formula & symmetry & case & method & remark & result \\
\hline
an O vacancy near the interface of amorphous La2O3 on amorphous HfO2 & - & 1.2 Å into the amorphous HfO2 from interface 2, at a site bonded to 3 Hf + 1 La & DFT-r2SCAN & one site in one model; a metastable level in HSE06; the glass itself may hold the carrier; a lower structure may be missing; the same calculation in HSE06 missed its lab check & (+2/+1) charge transition level above the VBM of amorphous La2O3 3.38 eV \\
wurtzite GaN & P63mc & Cd on Ga's site next to S on N's site, charge +1, spin 1/2, about C1 symmetry, nucleus: N with 3 Ga at 1.90 to 1.92 Å and 1 Cd at 2.10 Å, 3.63 Å from the atom with the most spin & DFT-HSE06 & - & principal component of A(¹⁴N) with the smallest absolute value -1.79 MHz; ¹⁴N principal hyperfine coupling constant (middle by magnitude) -1.80 MHz; principal ¹⁴N hyperfine coupling constant of largest magnitude 10.3 MHz; core spin-polarisation contribution to the ¹⁴N Fermi contact term -4.06 MHz \\
reaction Cu(iPr-amd)* → Cu* + iPr-amd* on Al-terminated θ-CuAl2(001) precovered with 2.7 CH3CH(CH2)CH3 per nm² & - & 1.83 nm² cell, iPr-amd: N,N'-diisopropylacetamidinate & optB88-vdW//rev-vdW-DF2 & the same calculation in rev-vdW-DF2 missed its lab check on clean surfaces' barriers; the surface itself rearranges; the layer rearranges into a lower form than its reference; counts from the reactant's rearranged layer; the search may have missed a lower arrangement of the layer & activation energy from the adsorbed reactant 0.72 eV \\
bare rutile SnO2(110) & - & ordered monolayer of the sulfonic acid C6H6O3S (R-SO3H → RSO3* + H*, R = phenyl, H* on a surface anion), 3.11 molecules per nm², 2 per cell & rev-vdW-DF2 & this kind of calculation missed its lab check; sensitive to the slab's thickness; such changes were mostly too negative & ΔΦ (vacuum level shift, no band bending) -1.60 eV \\
Ta2Si & I4/mcm & free-standing 0.83 nm diameter [100] nanowire, 21 atoms per repeat, as Ta14Si7 & DFT-r2SCAN & not checked against measurements; magnetic here, unlike the bulk, perhaps spuriously & E − E_bulk per atom at 0 K 1.407 eV atom⁻¹; excess energy per unit nominal surface area at 0 K 2.93 J/m² \\
HCl/Si(100) at a coverage of 5.1 HCl per nm² (starting from the clean p(2×2) buckled-dimer surface) & - & recoil ejection of H from the surface, 3.906 eV H recoil perpendicular to and away from the surface, site 0.81 Å below the outermost atom, 1 H–Si surface bond, cell area 1.18 nm², 0 K, one run & r2SCAN molecular dynamics & - & sphere-integrated magnetic moment on the H after 83.64 fs 0.38 Bohr magnetons \\
Si2H6/N(CH3)2-covered tetragonal WSi2(112) (Si-terminated, 4.0 N(CH3)2/nm²) & - & supercell area of 1.24 nm² & optB88-vdW//rev-vdW-DF2 & the same calculation in rev-vdW-DF2 missed its lab check on clean surfaces & adsorption energy E_ads (negative = bound) -0.46 eV; adsorption energy relative to that on the clean surface (positive = destabilized) 0.00 eV \\
RuSi & Pm-3m, No. 221 & Pt on the Ru site & DFT-r2SCAN & - & QTAIM atomic charge q(Pt) -1.14 e; Pt magnetic moment 0 Bohr magnetons; relaxation volume ΔV_rel 4.2 Å3; shortest Pt-Si interatomic distance 2.60 Å; shortest Pt-Ru interatomic distance 2.88 Å \\
amorphous In-Zn-O with In:Zn = 2:1 & - & O atom (bonded to 2 In and 2 Zn; 2.70 Å from the defect) at two interstitial H from a split H2 (charge 0; as one H on metal and a hydroxyl; the metals nearest to either H are Zn at 1.6 Å, Zn at 2.4 Å, In at 2.5 Å, Zn at 2.6 Å and In at 2.7 Å) & DFT-r2SCAN & not checked against measurements; a learned potential made the glass; with the core hole its sign may differ & O 1s BE shift (initial state only) vs. mean O BE of the defect-free film 0.39 eV; initial-state O 1s core-level binding energy shift relative to the same atom in the defect-free structure -0.34 eV \\
amorphous oxide with a metal composition of In:Ga:Zn = 3:2:1 & - & O atom (of a hydroxyl; neighbours Zn at 2.03 Å (which has 4 O), In at 2.23 Å (5 O), In at 2.24 Å (6 O); H at 0.969 Å; 0.97 Å from the defect) at interstitial H (charge +1; as a hydroxyl; nearest metals Zn at 2.3 Å, In at 2.4 Å, In at 2.6 Å, In at 2.7 Å and In at 3.5 Å), broadening width 1 eV, energies corrected to reproduce the experimental peak in ZnO & r2SCAN with a full core hole & such values missed their lab check; a learned potential made the glass & O K-edge XANES onset energy at σ = 0.25 Mb 533.21 eV; normalized first moment of the O K-edge XAS spectrum over 528–548 eV 539.31 eV; O K-edge NEXAFS peak position (1st of 3) 534.6 eV; energy of the 2nd of 3 peaks in the O K-edge XANES 539.1 eV; O K-edge XANES peak position (peak 3 of 3) 541.5 eV \\
beta-Si3N4 & P6_3/m, No. 176 & C on the N site adjacent to antisite Si on the N sublattice, charge +1, spin 1/2, on the N site with 3 Si at a mean 1.73 Å and the N site with 3 Si at a mean 1.73 Å, about C1 symmetry, nucleus: N with 3 Si at 1.70 to 1.76 Å, 2.81 Å from the atom with the most spin & DFT-HSE06 & this charge is never the stable one & principal component of A(¹⁴N) with the smallest absolute value 7.31 MHz; ¹⁴N principal hyperfine coupling constant (middle by magnitude) 7.49 MHz; principal ¹⁴N hyperfine coupling constant of largest magnitude 24.7 MHz; core spin-polarisation contribution to the ¹⁴N Fermi contact term -5.52 MHz \\
Co2Si & Pnma, No. 62 & randomly distributed O interstitials, 6.2 per 100 host sites, ferromagnetic initial configuration, static lattice, directionally averaged & PBEsol + Kubo-Greenwood & not checked against measurements; may be somewhat high, as the method gives the perfect crystal a resistivity too; unreliable and perhaps mostly an artifact, as the method gives even the perfect crystal a sizable resistivity; the host has few or slow carriers, so it may be off severalfold; any ferromagnetism of this host is weak, and may not be real & spin-resolved residual resistivity for spin aligned with the starting magnetization 260 μΩ·cm; spin-down residual resistivity (spin antiparallel to the initial moments) 430 μΩ·cm \\
initially clean amorphous Al2O3 with 5.4 O atoms per nm² each replaced by 2 Cl & - & 1.11 nm² supercell & r2SCAN+rVV10 & a rebuilt layer, which a real surface needn't reach; one patch of a glass that a learned potential made & CBM of the slab's upper half vs. vacuum -3.26 eV \\
IrSi & Pnma, No. 62 & Ag diffusion by exchange with a vacancy, Ir-site species + V_Ir pair, cell setting with b < a < c & DFT-r2SCAN & not checked against measurements; an upper bound; activation energies built on it missed their lab check & migration barrier E_m (∥ [010]) 3.29 eV; in-plane (001) migration barrier, upper bound 3.51 eV; upper-bound activation energy for migration in three dimensions 3.53 eV; highest saddle-point energy for solute jumps, relative to the most stable solute–vacancy pair 2.52 eV \\
amorphous Al2O3 sandwiched between TaN(001) electrodes with 4.8 additional O atoms/nm² & - & O atom (bonded to 3 Al at 1.77 to 2.11 Å; 2.1 Å from the defect's centre; 3.4 Å into the amorphous Al2O3 from the electrode's outer plane) at an O vacancy (2.0 Å into the amorphous Al2O3 from the electrode's outer plane) in a stack & r2SCAN ΔSCF & atoms' shifts narrowly missed their lab check; one small model of the interface; the stack has a lower, rebuilt form; includes a wider rearrangement of the stack; the shift's zero is unsure by a few tenths of an eV & E_B(O 1s) − ⟨E_B⟩(O 1s in defect-free amorphous Al2O3, 3–5.5 Å from the metal) -0.05 eV \\
clean rutile TiO2 (110) surface & - & ordered monolayer of the carboxylic acid C13H26O2 (R-COOH → RCOO* + H*, R = dodecyl, H* on a surface anion), grafting density 5.23 molecules/nm², 2 per simulation cell & rev-vdW-DF2 & this kind of calculation missed its lab check; sensitive to the slab's thickness; such changes were mostly too negative; not every molecule is bonded to the surface; protons moved, so the layer isn't quite the equation's product & ΔΦ (vacuum level shift, no band bending) -1.98 eV \\
low-density a-InGaZnO4 (ρ = 5.24 g/cm³) & - & In atom (neighbours O at 2.05, 2.06, 2.06 and 2.11 Å; nearest metal Zn at 3.15 Å; 3.94 Å from the defect) at an O vacancy with one H 2.5 Å away (charge 0; as H on metal; the missing O was bonded to 1 In, 1 Ga and 1 Zn; the metals nearest to the vacant site are In at 2.0 Å, Zn at 2.2 Å, In at 2.6 Å, Ga at 3.1 Å and Zn at 3.1 Å) & DFT-r2SCAN & a learned potential made the glass; this form is never the stable one in HSE06 & s-like net spin within the atom's PAW radius 0.001 electrons; l = 1 projected spin population in the atom's PAW augmentation sphere 0.000 electrons; atomic d spin population ρ_d within the PAW radius 0.000 electrons \\
NbN & P-6m2, No. 187 & Pt diffusion by exchange with a vacancy, on the Nb sublattice, in a pair with one Nb vacancy & RPBE on r2SCAN geometries & not checked against measurements & impurity–vacancy binding energy (positive if attractive) 0.96 eV \\
m-HfO2 & - & Ti on the Hf site adjacent to Li at an interstitial site, charge -1, spin 1, about C1 symmetry, nucleus: O with 2 Hf at 2.00 to 2.08 Å, 1 Li at 2.07 Å and 1 Ti at 2.19 Å, 2.19 Å from the atom with the most spin & r2SCAN on HSE06 geometries & - & ¹⁷O nuclear quadrupole coupling e²Qq/h -0.72 MHz; site spin magnetisation (Voronoi-cell integration) 0.032 electrons \\
initially bare Si0.5Ge0.5(100)-p(2×2) with buckled dimers after adsorption of 9.8 O per nm² & - & removal of one surface atom as SiO(g), 1.23 nm² supercell & HSE06//r2SCAN+rVV10 & not checked against measurements; a rebuilt layer, which a real surface needn't reach; an upper bound; one random arrangement of the alloy & ΔE_removal at the most favorable site found, with any ligands drawn from the surface 4.46 eV \\
As vacancy in the interface region of Al2O3 on As-terminated GaAs(001) & - & 3.6 Å into the GaAs from interface 1, the upper As-terminated (001) face of GaAs against Al2O3, at a site bonded to 4 Ga & DFT-HSE06 & one site in one model; includes a wider rearrangement of the stack; the defect moves or rebonds away from this site; not converged with the cell's size; this method missed its lab check & trap energy E_T − E_V for the +1/-1 transition, with respect to the GaAs valence band 0.61 eV; (+1/-1) charge transition level below the CBM of GaAs 0.64 eV; (+1/-1) charge transition level above the VBM of amorphous Al2O3 4.57 eV; (+1/-1) charge transition level below the CBM of amorphous Al2O3 0.86 eV \\
amorphous oxide with a metal composition of In:Ga:Zn = 1:3:6 & - & O atom (bonded to 1 Ga and 2 Zn; 3.69 Å from the defect) at interstitial H (charge +1; as a hydroxyl; nearest metals Ga at 2.5 Å, Zn at 2.6 Å, In at 3.0 Å, Zn at 3.0 Å and Zn at 3.1 Å) & LAK on r2SCAN geometries & such values missed their lab check; a learned potential made the glass & ¹⁷O quadrupole coupling constant (C_Q) 3.17 MHz \\
diamond-cubic Ge & - & substitutional C dopant adjacent to a substitutional S dopant, at the measured lattice, charge +1, spin 1/2, about C3v symmetry, nucleus: Ge with 4 Ge at 2.44 to 2.46 Å, 3.52 Å from the atom with the most spin, mean of 3 alike & PBEsol on HSE06 geometries & the isotropic part lacks core polarization & isotropic ⁷³Ge hyperfine constant -9.35 MHz; uniaxial part (A∥ − A_iso)/2 of the Ge-73 hyperfine tensor -1.87 MHz \\
cubic Y2O3 & Ia-3, No. 206 & oxygen–yttrium divacancy, charge 0, spin 1/2, on the Y site with 6 O at a mean 2.28 Å, about C1 symmetry, nucleus: Y with 6 O at 2.19 to 2.32 Å, 2.28 Å from the atom with the most spin & r2SCAN on HSE06 geometries & this charge is never the stable one; the isotropic part lacks core polarization & ⁸⁹Y isotropic hyperfine coupling constant 8.02 MHz; ⁸⁹Y dipolar hyperfine coupling constant T (A∥ = A_iso + 2T) 0.20 MHz \\